{"formula": "tetragonal RhPdGa", "sg": "No. 107", "xc": "BEEF-vdW", "D(E) averaged from about 0.4 eV below to about 0.4 eV above EF [states/eV per atom]": 0.653}
{"formula": "tetragonal Mg2Pt", "sg": "No. 140", "xc": "r2SCAN+SOC", "D(E) averaged from about 0.4 eV below to about 0.4 eV above EF [states/eV per atom]": 0.291}
{"formula": "CaCuAs", "sg": "I41md", "xc": "PBEsol", "D(E) averaged from about 0.4 eV below to about 0.4 eV above EF [states/eV per atom]": 0.306}
{"formula": "monoclinic Hf3Cu6Ga5", "sg": "No. 12", "xc": "optPBE-vdW", "D(E) averaged from about 0.4 eV below to about 0.4 eV above EF [states/eV per atom]": 0.416}
{"formula": "trigonal Hf2Ta2SSe7", "sg": "No. 156", "case": "neutral Se vacancy (site 4 of 7), 36-atom supercell", "xc": "HISS", "remark": "doubtful: the cell's symmetry or starting geometry may have kept it from a lower structure", "D(E) averaged from about 0.4 eV below to about 0.4 eV above EF [states/eV per atom]": 0.413}
{"formula": "tetragonal Ru2Al3", "sg": "No. 139", "case": "As at the Al position (next to 6 Al and 8 Ru), doped with 16.7% arsenic", "xc": "HISS", "remark": "doubtful: the average over energy may be far from the value at the Fermi level itself, and can even change the other way", "D(E) averaged from about 0.4 eV below to about 0.4 eV above EF [states/eV per atom]": 0.074}
{"formula": "rhombohedral Sr3Rh2Zn", "sg": "No. 167", "case": "neutral interstitial Sr, 24-atom supercell", "xc": "r2SCAN", "remark": "doubtful: the average over energy may be far from the value at the Fermi level itself, and can even change the other way", "D(E) averaged from about 0.4 eV below to about 0.4 eV above EF [states/eV per atom]": 0.457}
{"formula": "orthorhombic La2Pd4ZnAl3", "sg": "No. 21", "case": "Tl at the Al position (4-fold site), site fraction 1/9", "xc": "PBEsol", "D(E) averaged from about 0.4 eV below to about 0.4 eV above EF [states/eV per atom]": 0.660}
{"formula": "monoclinic Ge2Si2C", "sg": "No. 8", "case": "neutral Ge vacancy (next to 1 C), 50-atom supercell", "xc": "HSE06", "D(E) averaged from about 0.4 eV below to about 0.4 eV above EF [states/eV per atom]": 0.117}
{"formula": "orthorhombic Fe3PtPdNi7", "sg": "No. 25", "case": "neutral Pt vacancy, 48-atom supercell", "xc": "BEEF-vdW", "D(E) averaged from about 0.4 eV below to about 0.4 eV above EF [states/eV per atom]": 0.901, "spin polarization P close to the Fermi level [%]": -62.98, "cell spin magnetic moment [Bohr magnetons]": 56.12, "largest atomic spin magnetic moment [Bohr magnetons]": 3.032}
{"formula": "hexagonal ZrO", "sg": "P-62m", "xc": "r2SCAN", "D(E) averaged from about 0.4 eV below to about 0.4 eV above EF [states/eV per atom]": 0.052}
{"formula": "CoPtPdCu", "sg": "P4mm", "case": "Ni substituting for Co, 1 in 8", "xc": "r2SCAN+rVV10", "D(E) averaged from about 0.4 eV below to about 0.4 eV above EF [states/eV per atom]": 0.691, "spin polarization P close to the Fermi level [%]": -52.55, "largest atomic spin magnetic moment [Bohr magnetons]": 2.295}